DFT results

[DFT (r2SCAN)] Pd2AgH2 (P63/mmc): formation energy from the elements = -0.1 eV/atom
[hybrid DFT (HSE06)] Mg3Ga2O6 (C2/m): formation energy from the elements = -2.3 eV/atom
[DFT (r2SCAN)] Re3Ir (P63/mmc): formation energy from the elements = -0.2 eV/atom
[DFT (r2SCAN)] Hf4CN2S2 (R-3m): formation energy from the elements = -1.7 eV/atom
[r2SCAN+rVV10] InSb2Te (R-3m): formation energy from the elements = 0.0 eV/atom
[r2SCAN+rVV10] Ca2IrI (R-3m): formation energy from the elements = -0.7 eV/atom
[DFT (PBEsol)] TiPd2 (I4/mmm): formation energy from the elements = -0.6 eV/atom
[DFT (r2SCAN)] KN3 (R-3m): formation energy from the elements = -0.1 eV/atom; vs expt.: KN3 (I4/mcm): formation enthalpy = -1.4 kJ/mol (298 K)
[DFT (PBEsol)] Y2RhAl (Fm-3m): formation energy from the elements = -0.5 eV/atom
[DFT (r2SCAN)] AlSi6P (R3m): formation energy from the elements = 0.0 eV/atom
[r2SCAN+rVV10] KNb(BO3)2 (R-3): formation energy from the elements = -2.7 eV/atom
[rev-vdW-DF2] CsHgScI6 (P2/m): formation energy from the elements = -0.9 eV/atom
[DFT (r2SCAN)] Mg3Ir5B2 (P4/mbm): formation energy from the elements = -0.5 eV/atom
[DFT (r2SCAN)] Mg4AlPS4 (I-4): formation energy from the elements = -1.3 eV/atom
[DFT (r2SCAN)] Ni2BH (I4/mcm): formation energy from the elements = -0.1 eV/atom
[r2SCAN+rVV10] Sr2SnSe4 (Ama2): formation energy from the elements = -1.5 eV/atom